Simulation summary

Formula & Space group & Method & V_zz(Bi) [×10²¹ V/m²] & η of the EFG at Bi & Modulus of the bismuth nuclear quadrupole coupling e²Qq/h [MHz] & Highest ν_NQR(Bi) [MHz] \\
\hline
monoclinic LiRaBiSe3 & P21/m & r²SCAN+rVV10 & -11.4 & 0.15 & 116 & 19.3 \\